Calculated properties

formula, symmetry, case, theory, result
calcium hafnium nitride CaHf3N4, P6_3/mmc, "Zr_Hf center (site 1 of 2), 16.7% Zr-doped", PBEsol, density of states within about 0.4 eV of the Fermi energy 0.230 states/eV per atom
tantalum tungsten vanadium selenide TaWV2Se8, Imm2, -, r2SCAN+D3(BJ)-ATM, density of states within about 0.4 eV of the Fermi energy 0.333 states/eV per atom; near-EF spin polarization 0.31 %; largest local spin magnetic moment μ_spin 1.122 μB
Pt4Nb4S15Br, P3m1, -, HSE06+D3(BJ), density of states within about 0.4 eV of the Fermi energy 0.249 states/eV per atom
Ca4MgAg intermetallic, P4/mmm, "Ca_i^{0} center, 24-site supercell", r²SCAN, density of states within about 0.4 eV of the Fermi energy 0.808 states/eV per atom
Sn7Ge3Si4, Cm, -, r²SCAN, density of states within about 0.4 eV of the Fermi energy 0.139 states/eV per atom
ScRhAu2 intermetallic, P4/mmm, "Nb_Sc center, sublattice concentration 1/8", LDA, density of states within about 0.4 eV of the Fermi energy 0.409 states/eV per atom
TiMo2 intermetallic, Fd-3m, -, LDA, density of states within about 0.4 eV of the Fermi energy 0.720 states/eV per atom
Na5GaGe2, P21/m, -, WC, density of states within about 0.4 eV of the Fermi energy 0.171 states/eV per atom
SrPt5Sb, P-1, -, r²SCAN, density of states within about 0.4 eV of the Fermi energy 0.597 states/eV per atom
NbIr3 intermetallic, Pm-3m, "Sc_Nb center, sublattice concentration 1/8", LAK, density of states within about 0.4 eV of the Fermi energy 0.406 states/eV per atom
LaPd4Zn, Cmmm, "neutral Pd vacancy (8-fold site), 36-atom cell", r²SCAN, density of states within about 0.4 eV of the Fermi energy 0.342 states/eV per atom
TiAl12, Im-3, -, HSE06, density of states within about 0.4 eV of the Fermi energy 0.464 states/eV per atom
Ge2Sn3SiC6, P1, -, r²SCAN, density of states within about 0.4 eV of the Fermi energy 0.063 states/eV per atom
TaNb10, C2/m, -, PBEsol, density of states within about 0.4 eV of the Fermi energy 1.385 states/eV per atom; GH 31.55 GPa; polycrystalline Young's modulus (Hill) 89.57 GPa; ν (Hill average) 0.419; longitudinal sound velocity vl (polycrystalline) 4.875 km s⁻¹; shear sound speed (polycrystalline) 1.817 km s⁻¹
LaRh4Sn6 intermetallic, I-42m, -, mBEEF, density of states within about 0.4 eV of the Fermi energy 0.410 states/eV per atom
Sn3Zr8SiGe4, Cm, -, PBEsol, density of states within about 0.4 eV of the Fermi energy 0.357 states/eV per atom; ΔE_mix vs. Pmc21 Zr2SiGe and Pmc21 Zr2SnGe 2.473 meV/atom